At the GGA-PBEsol level, Y2GaSb4 [P-4m2, #115] (remark: without LO-TO splitting) shows a top zone-centre optical mode of 193 1/cm.
According to PET-OMAD-S+D3(BJ) (machine-learned potential), GeSiC2 [P-6m2, #187] (uniaxially strained by +1.5% along [1-100]) has an E_strain of 3.846 meV atom⁻¹ and a σ_uniaxial (tensile > 0) of 6.065 GPa.
At the SCAN+rVV10 level, YTeI [Pmmn, #59] shows a heat of formation of -1.72 eV per atom.
At the optPBE-vdW level, LiFeCl6 [P-1, #2] (remark: doubtful: it includes the strain energy of another functional's geometry) shows a heat of formation of -0.95 eV per atom.
According to r²SCAN, Ti3AgN2 [P63/mmc, #194] has a volume per atom of 12.2 Å3/atom.
At the r²SCAN level, NaBrF2 [P63/mmc, #194] (8 GPa) (remark: without LO-TO splitting) shows a top zone-centre optical mode of 575 1/cm.
At the r2SCAN+SOC level, CaTiPt2Al [I-4m2, #119] (remark: doubtful: it includes the strain energy of another functional's geometry) shows a heat of formation of -1.01 eV per atom.
According to r²SCAN, Zr2FeRh [Cmmm] has a crystallographic density Dx of 8.328 g/cm3, an average distance from each atom to its closest neighbor of 2.790 angstrom and an average nearest-neighbor distance around Fe (CN = 8) of 2.774 angstrom.
At the PET-OMat-S (machine-learned potential) level, Ag2In2Se3S [C2, #5] shows a K0 of 45 GPa.
According to RPA@r2SCAN, NaGeP [R3m, #160] has a heat of formation of -0.37 eV per atom.
At the LDA level, beta-RbSiH3 shows a conduction-band effective mass of 1.04 mₑ.
At the GGA-PBEsol level, Ga2Al4N3As3 [Cm, #8] (uniaxially strained by -0.8% along [100]) shows a cell parameter a of 13.22 angstrom, a lattice parameter b of 3.543 angstrom, a lattice constant c of 8.485 angstrom, a crystallographic density Dx of 4.455 g/cm3, an average distance from each atom to its closest neighbor of 2.089 angstrom and a shortest N nearest-neighbour distance of 1.873 angstrom.